## TaW3Ni2 (Cmmm)
MACE-MPA-0 (machine-learned potential) results
energy of formation: 0.02 eV/atom

## Ag4Hg2Si2SeSTe6 (P1)
r2SCAN results
remark: doubtful: it includes the strain energy of another functional's geometry
energy of formation: -0.19 eV/atom

## KCaSn$_{2}$O$_{6}$ (Cmmm, #65)
LDA results
calculated band gap: 0.00 eV

## ordered Sn$_{0.5}$Ge$_{0.5}$AlP$_{2}$ (Fmm2, #42)
HSE06 results
density of states within about 0.4 eV of the Fermi level: 0.138 states/eV per atom